Calculated properties

With HISS, we obtain for Al4Co5NiTi2 (No. 139) (+1.5% strain applied along the [001] axis) (remark: doubtful: the cells may differ in a second way, such as a distortion that only some of them made, so their differences needn't come from the stated change) a DOS near E_F (about ±0.4 eV) of 0.341 states/eV per atom, an elastic strain energy of -10.17 meV/atom and a uniaxial normal stress (compression negative) of -4.024 GPa.
Calculations on Cu6GeO8 (No. 225) (external pressure of 6 GPa) with LDA yield a DOS near E_F (about ±0.4 eV) of 0.422 states/eV per atom.
Calculations on MnOs6Al5 (Cmmm) (on the lattice of MnFe6Al5) with SCAN+rVV10 yield a DOS near E_F (about ±0.4 eV) of 0.432 states/eV per atom, a near-E_F spin polarization of 1.15 % and a maximum local spin moment of 2.123 μB.
With r²SCAN, we obtain for Mo2PdPt7W2 (No. 25) (ε_biax = +1.5% in the (001) plane, all other strains zero) a DOS near E_F (about ±0.4 eV) of 0.562 states/eV per atom and an average in-plane normal stress (+ tensile, − compressive) of 9.780 GPa.
Calculations on CoIrW2 (No. 51) (ε_biax = -2.25% in the (010) plane, all other strains zero) with optPBE-vdW yield a DOS near E_F (about ±0.4 eV) of 0.748 states/eV per atom.
Calculations on Mo2Se8VW (No. 44) with TM yield a DOS near E_F (about ±0.4 eV) of 0.301 states/eV per atom.
Calculations on CoNiSi2 (No. 31) with AM05 yield a DOS near E_F (about ±0.4 eV) of 0.426 states/eV per atom.
With GGA-PBEsol, we obtain for CaCu2O6Zn3 (No. 157) a DOS near E_F (about ±0.4 eV) of 0.469 states/eV per atom, a near-E_F spin polarization of -40.44 %, a G_H of 20.78 GPa, a VRH Young's modulus of 59.18 GPa, a C11 of 161.8 GPa and a C12 of 112.7 GPa.
With rVV10, we obtain for Hf3S2SeTaTe5 (No. 6) (+1.5% equibiaxial strain in (010)) a DOS near E_F (about ±0.4 eV) of 0.411 states/eV per atom, an elastic strain energy of 2.553 meV/atom and an average in-plane normal stress (+ tensile, − compressive) of 0.949 GPa.
With GGA-PBEsol, we obtain for AgCu4Ga2LiS8 (No. 38) (+2% equibiaxial strain in (010)) a DOS near E_F (about ±0.4 eV) of 0.625 states/eV per atom, an elastic strain energy of 4.069 meV/atom and an average in-plane normal stress (+ tensile, − compressive) of 1.809 GPa.
Calculations on TaMo3Se6Te2 (Cm) (-2% uniaxial strain along [100]) with HISS yield a DOS near E_F (about ±0.4 eV) of 0.249 states/eV per atom.
Calculations on Zr2Pt2Te3Se5 (Pm) (+1.6% uniaxial strain along [010]) with HSE06 yield a DOS near E_F (about ±0.4 eV) of 0.109 states/eV per atom.
With rev-vdW-DF2, we obtain for NbSi8W3 (No. 65) a DOS near E_F (about ±0.4 eV) of 0.214 states/eV per atom.
With r²SCAN, we obtain for Al8IrNi2PtRh4 (No. 44) (-4.5% strain applied along the [001] axis) a DOS near E_F (about ±0.4 eV) of 0.346 states/eV per atom and a uniaxial normal stress (compression negative) of -0.397 GPa.
With HSE06, we obtain for B4In2P3Sb3 (No. 156) a DOS near E_F (about ±0.4 eV) of 0.136 states/eV per atom.
Calculations on Rh2Al3In3 (Pmc21) with LDA yield a DOS near E_F (about ±0.4 eV) of 0.365 states/eV per atom.
Calculations on Co3FeNi3 (No. 176) (-3.6% equibiaxial strain in (0001)) with HSE06 yield a DOS near E_F (about ±0.4 eV) of 0.294 states/eV per atom, a near-E_F spin polarization of -31.61 % and a maximum local spin moment of 3.174 μB.
Calculations on Co3MoNiSi7 (No. 25) with r²SCAN yield a DOS near E_F (about ±0.4 eV) of 0.260 states/eV per atom.
With HSEsol, we obtain for Co6SeSnTe (No. 107) (nonmagnetic calculation) a DOS near E_F (about ±0.4 eV) of 0.496 states/eV per atom.
Calculations on As3Co2Fe2PPd4 (No. 42) (+2.4% [010]/[001] shear strain) with BEEF-vdW yield a DOS near E_F (about ±0.4 eV) of 0.823 states/eV per atom.
Calculations on Al3Ti5 (No. 140) (lattice fixed to that of Zr5Al3) with GAM (remark: doubtful: the average over energy may be far from the value at the Fermi level itself, and can even change the other way) yield a DOS near E_F (about ±0.4 eV) of 1.412 states/eV per atom.
Calculations on fcc Zr with N12 yield a DOS near E_F (about ±0.4 eV) of 1.434 states/eV per atom and a maximum zone-centre phonon frequency ω_max of the modelled cell of 254.7 cm^-1.
With MVS, we obtain for Cu12SnZn3 (No. 123) a DOS near E_F (about ±0.4 eV) of 0.268 states/eV per atom.
Calculations on Al9NiRu2Ti4 (No. 99) (+3% axial strain along [001] at fixed cross-section) with rMS-RPBEl yield a DOS near E_F (about ±0.4 eV) of 0.675 states/eV per atom.